First-principles data

formula; case; theory; remark; adsorption energy relative to the isolated gas-phase atom (positive = exothermic) [eV]
one adsorbed rhenium atom on a dimerized Si(100)-(2×1) surface whose dimer atoms each carry a single hydrogen atom; including any reaction with the surface; rev-vdW-DF2; "the same calculation in r2SCAN+rVV10 missed its lab check; an atom lies within the surface; it reacts with the surface, and a lower structure may well be missing"; 5.05
a single Mn adatom on TiN(111), with a full layer of F in the places of the next N; unreacted with the surface; PBEsol; "the same calculation in r2SCAN+rVV10 missed its lab check; an idealized termination"; 0.11
single Mn adatom on θ-TaN(0001), with a full layer of NH in the places of the next N; unreacted with the surface; r2SCAN+rVV10; "this method missed its lab check; rests on an intact structure that is metastable against reacting with the surface; the program warned about an electronic state; the slab's magnetism may be an artefact; an idealized termination"; 2.63
a single Co adatom on bare α-MoO3(010); unreacted with the surface; HSE06+D3(BJ)//r2SCAN+rVV10; "the same calculation in r2SCAN+rVV10 missed its lab check; an atom lies within the surface"; 3.53
a single Pd adatom on a free monolayer of MoS2, with one top S in 16 missing; unreacted with the surface; rev-vdW-DF2; the same calculation in r2SCAN+rVV10 missed its lab check; 4.20
single Mn atom adsorbed on clean ZrN(100); unreacted with the surface; r2SCAN+rVV10; this method missed its lab check; 2.12
single Ru adatom on α-cristobalite SiO2(101) with 2.4 OSiMe3 and 2.4 OH per nm²; unreacted with the surface; PBEsol; "the same calculation in r2SCAN+rVV10 missed its lab check; rests on an intact structure that is metastable against reacting with the surface"; 1.72
single Co adatom on bare rutile TiO2(110); unreacted with the surface; rev-vdW-DF2; "the same calculation in r2SCAN+rVV10 missed its lab check; an atom lies within the surface; depends on the slab's thickness"; 3.29
single Al adatom on 1L-MoSe2; unreacted with the surface; HSE06+D3(BJ)//r2SCAN+rVV10; the same calculation in r2SCAN+rVV10 missed its lab check; 1.66
single aluminum adatom supported on monolayer HfS2 in the 1T phase; unreacted with the surface; HSE06+D3(BJ)//r2SCAN+rVV10; "the same calculation in r2SCAN+rVV10 missed its lab check; the program warned about an electronic state"; 2.40
iron adatom on silver (111); unreacted with the surface; r2SCAN+rVV10; this method missed its lab check; 2.42